Computed values

A metal with a share of the trapped electrons at an O vacancy holding one H (charge -1; with two electrons trapped on metals) in a-GaZnO (Ga:Zn = 1:1) was studied in r2SCAN ΔSCF (remark: not checked against measurements; a learned potential made the glass; some sites include a lasting rearrangement of the glass), where its Ga 2p binding energy shift scatter (1σ, 29 sites where the selected atom is Ga) equals 0.27 eV.